Simulation summary

| formula | space group | case | theory | remark | result | lab value |
|---|---|---|---|---|---|---|
| Y₆Mg₂₃Sn | Fm3̄m | - | DFT-r2SCAN | - | shortest Mg–Mg distance 2.93 Å; Y–Sn nearest-neighbor distance 3.03 Å | - |
| Sm₂Mn₃Sb₄S₁₂ | P1̄ | - | DFT-r2SCAN | - | spacing between the uppermost valence band and the next one of like spin 0.12 eV | - |
| olivine LiFeAsO4 | Pnma | - | r²SCAN+U | - | spacing between the uppermost valence band and the next one of like spin 0.00 eV | - |
| ScRhAs | Pnma | - | DFT-r2SCAN | - | small-sphere absorption in water over the 400–700 nm range 12 μm²/μm³; small-sphere absorption in water over the 700–1350 nm range 4.4 μm²/μm³ | - |
| Sr₂Mn₂CuAs₂O₂ | I4̄m2 | - | DFT-r2SCAN | - | formation enthalpy -1.60 eV per atom | - |
| NaNb₂O₄(AsO₄) | P2₁/c | - | DFT-r2SCAN | - | average volume of sodium atoms by Bader partitioning 9.2 Å³; average volume of niobium atoms by Bader partitioning 9.4 Å³; average volume of arsenic atoms by Bader partitioning 7.4 Å³; average volume of oxygen atoms by Bader partitioning 15.1 Å³ | - |
| BaCd(SO₄)₂ | C2/m | - | DFT-r2SCAN | - | principal component of the electric field gradient at the sulfur site -0.75 ×10²¹ V/m²; η of the EFG at S 0.33; S NQCC (absolute value) 1.26 MHz; highest zero-field quadrupole resonance frequency of the S nuclei 0.639 MHz | - |
| La₂Ru₂In | Immm | - | DFT-r2SCAN | - | interband ε2 averaged over 800–2500 nm 35 | - |
| HfRh₂Au | P4/mmm | - | DFT-r2SCAN | metallic, and in good metals electrons carry most of the heat | B/G 2.08; longitudinal sound velocity 4.85 km/s; transverse sound velocity 2.62 km/s; average sound speed v_avg 2.93 km/s; Debye temp. 347 K; κph,min 0.89 W/(m K) | - |
| bismuth telluride (Bi₂Te₃) | C2/m | - | r²SCAN+rVV10 | - | energy above the convex hull 24 meV atom⁻¹; atomisation energy per atom 2.76 eV per atom; crystal density 7.51 g/cm^3; SOC-corrected formation energy -0.168 eV per atom | Bi2Te3 (R-3m): cohesive energy 2.34 eV per atom (heats of formation); Bi2Te3 (hexagonal, R-3m): density 7.74 g/cm³ (298 K), formation enthalpy -78.7 kJ/mol (298 K) |
| Ba₂LuWO₆ | R3̄m | - | r²SCAN+U shifted to the HSE06 gap | - | n⊥c (λ = 589 nm) 2.00; nc(589 nm) 2.03 | - |
| Ca₇Ni₄Ge₁₃ | P4/m | - | DFT-r2SCAN | - | 3d-projected electron count per Ni site in the occupied bands 8.9; nickel 3d band centre (filled states only, Fermi level at zero) -2.20 eV; 4s-projected electron count per Ge site in the occupied bands 1.6; germanium 4s band centre (filled states only, Fermi level at zero) -8.43 eV; 4p-projected electron count per Ge site in the occupied bands 3.1; germanium 4p band centre (filled states only, Fermi level at zero) -2.76 eV | - |
| HfTi2S6 | P-31m | - | r²SCAN+rVV10 | - | single-crystal elastic constant C11 155 GPa; single-crystal elastic constant C12 31.5 GPa; single-crystal elastic constant C13 9.2 GPa; single-crystal elastic constant C33 40.2 GPa; single-crystal elastic constant C44 12.0 GPa; single-crystal elastic constant C15 3.2 GPa | - |
| Sr2Sn3 | Immm | 119Sn Mössbauer spectrum | DFT-r2SCAN | - | mean isomer shift δ with respect to CaSnO₃ or SnO₂ 2.25 mm/s | - |
| Ti₂PdC | P6₃/mmc | - | DFT-r2SCAN | - | (ρλ)_max (worst transport axis) 12.3 ×10⁻¹⁶ Ω m² | - |
| Sr2PdScO6 | P21/c | - | DFT-r2SCAN | - | net magnetic moment μ 0.10 Bohr magnetons per atom | - |